DFT results

According to PBEsol on rescaled r2SCAN geometries, cleavage along a (01-12) plane doped with Ca at Al sites in Al2O3 [#167] (corundum-type structure, 2.05 Ca per nm² or 1 per 2 primitive cells of the plane, neutral cell, cut between atomic planes 1.35 Å apart, with O outermost on both sides) (remark: not checked against measurements) has a change in unrelaxed cleavage energy per Ca atom with respect to the pristine crystal of -1.20 eV, a σ_max of the rigid traction–separation curve (estimated at the r²SCAN peak position) of 36.8 GPa and a relative change in maximum cleavage stress with respect to the pristine crystal, estimated at the separation where the r²SCAN traction peaks of -8.5 %.